According to PBEsol on HSE06 geometries, Sr on Hf's site next to interstitial Li in monoclinic HfO2 (P21/c) (charge 0, spin 1/2, about C1 symmetry, nucleus: Li with 4 O at 1.83 to 2.01 Å and 3 Hf at 2.57 to 2.76 Å, part of the defect, 2.79 Å from the atom with the most spin) (remark: this charge is never the stable one) has a ⁷Li isotropic hyperfine coupling constant of -1.52 MHz, an axial component b of the ⁷Li hyperfine tensor (A∥ = A_iso + 2b) of 1.49 MHz, a quadrupole coupling constant χ(⁷Li) of -0.25 MHz and a Voronoi spin population of the atom of -0.003 electrons. According to DD-PBE0 on HSE06 geometries, the Li–Cl complex (Li_Ga–Cl_O) in monoclinic gallia (charge +1, spin 1, on the Ga site with 4 O at a mean 1.84 Å and the O site with 3 Ga at a mean 1.91 Å, about Cs symmetry, nucleus: Li with 3 O at 1.78 to 1.84 Å and 1 Cl at 2.24 Å, part of the defect, 1.84 Å from the atom with the most spin) has a ⁷Li isotropic hyperfine coupling constant of -4.18 MHz, an axial component b of the ⁷Li hyperfine tensor (A∥ = A_iso + 2b) of 1.97 MHz, a quadrupole coupling constant χ(⁷Li) of -0.28 MHz and a Voronoi spin population of the atom of -0.011 electrons.